DFT results

| Formula | Space group | Case | Method | Lowest optical-branch frequency at the BZ center (negative for an imaginary mode) [cm^-1] |
|---|---|---|---|---|
| SrO2 | Immm | - | MACE-MPA-0 (machine-learned potential) | 184.4 |
| In2Al3P2Sb3 | R3m | at 2 GPa | DFT-r2SCAN | 29.72 |